When the reaction Mo(C6H6)2 → C12H11Mo* + H* (by C-H scission) at a full inhibitor layer of aniline (bound by aniline → C6H6N* + ½ H2; 2.7 per nm²), less one molecule per cell, on clean tungsten (110) surface (1.48 nm² periodic slab, gas held at 10 Pa) is calculated with transition-state theory on rev-vdW-DF2//r2SCAN+rVV10 (remark: not checked against measurements; a spectator ligand has slipped on or left its metal; a structure isn't fully relaxed; an unconfirmed saddle; other bonds change too; with estimated vibrations), the log10 of the reactive sticking coefficient at 250 °C is 0.0.